- free-standing (011) slab of monoclinic (P21/c) Hf₀.₅Zr₀.₅O₂ with 8 cation layers, Hf/Zr alternating plane by plane, after adsorption of 1 H₂O per side per 38 Å² cell: r²SCAN+rVV10 (remark: not checked against measurements; sensitive to the arrangement of H; the k-mesh can miss a band edge) mean electron affinity χ of the two faces, referenced to the bulk conduction band minimum 1.90 eV
- isolated slab with 4 metal-atom layers built from bulk P42/nmc ZrO₂ in the (110) orientation, Miller indices referred to a 3.6 × 3.6 × 5.2 Å cell, 2 H₂O adsorbed per 26 Å² surface cell on each side: one-shot HSE06 on r²SCAN+rVV10 orbitals and geometries (remark: not checked against measurements; sensitive to the arrangement of H; the k-mesh can miss a band edge) mean electron affinity χ of the two faces, referenced to the bulk conduction band minimum 0.91 eV
- a free-standing (101) film of 8 cation layers cut from polar orthorhombic (Pca21) HfO2, polar axis c, with 1 × (NH2⁻ added on the positive face and H⁺ added on the negative face) per 36 Å² cell: one-shot HSE06 on r²SCAN+rVV10 orbitals and geometries (remark: not checked against measurements; sensitive to the arrangement of H; the k-mesh can miss a band edge) bulk-referenced electron affinity (positive polarization face) 1.10 eV, E_vac − E_CBM(bulk) at the negative polar face 0.75 eV